BaNbO3F [Cmc21, #36] by at 0 K, r²SCAN => maximum clamped Pockels coefficient r^S 69.01 pm/V, clamped n³r along the optimal direction 547.5 pm/V, largest clamped electro-optic figure of merit n³r/ε with ε along the field 10.56 pm/V
Cs2S2O3·H2O [C2/m, #12] by at 0 K, the Pockels tensor => maximum clamped Pockels coefficient r^S 0.00 pm/V, largest clamped electro-optic figure of merit n³r/ε with ε along the field 0.00 pm/V, clamped n³r along the optimal direction 0.0 pm/V